With PBEsol+DMFT, we obtain for Zr₅NbN₆ [No. 123] a largest screened d-shell local moment in the paramagnetic phase of 0.125 μB, a largest instantaneous d-shell magnetic moment of 1.614 μB and a m*/m_band of 1.040.

Calculations on Ag2CrInO4 [C2/m] with r2SCAN0 (remark: not the ground state) yield a net spin moment of 0.00 Bohr magnetons per atom.

With HSE06 hybrid DFT, we obtain for Co₄NbSc [No. 216] ((110)-plane biaxial strain: +1%) (remark: without LO-TO splitting) an ω_max(Γ) of 342 cm-1.

Calculations on Mg3ZnSeTe3 [Cm] (-1.5% biaxial strain in the (100) plane) with GGA-PBEsol (remark: without LO-TO splitting) yield an ω_max(Γ) of 294 cm-1.

Calculations on Al₃Ca₂ [No. 43] with HSE06 hybrid DFT yield a ΔEf of -0.25 eV atom⁻¹.

With r2SCAN meta-GGA, we obtain for Al₂SrTe₄ [No. 97] an ε(0) of 11.3.

Calculations on BiAgLi₂S₄ [No. 121] with GGA-PBEsol yield a CBM effective mass of 0.29 m_e.

With r2SCAN meta-GGA, we obtain for Ga₂CuAsS₂ [No. 119] a minimum optical phonon frequency ω_min at the Γ point (imaginary modes negative) of 72.96 cm-1.

With r2SCAN meta-GGA, we obtain for AlHf₄C₂As [No. 187] (at the lattice parameters of Hf₄SnC₂As) an intrinsic resistivity at 300 K of 30.9 micro-ohm cm.

Calculations on CaO₂ [No. 15] ((001)-plane biaxial strain: -4.5%) with r2SCANh yield a calculated smallest valence-to-conduction band gap at the same k-point of 4.686 eV.

Calculations on Cu4Si [I4/m] (+2.25% uniaxial strain along [001], other dimensions held) with WC yield a mean density of states in a window of roughly ±0.2 eV centred on EF of 0.270 states/eV per atom.

With GGA-PBEsol, we obtain for ordered Lu₂Se₂.₅S₀.₅ [No. 2] (at the lattice parameters of Y₄Se₅S) an average nearest-neighbor distance of 2.746 Å and a mean distance between the lutetium site and the 6 closest atoms of 2.799 Å.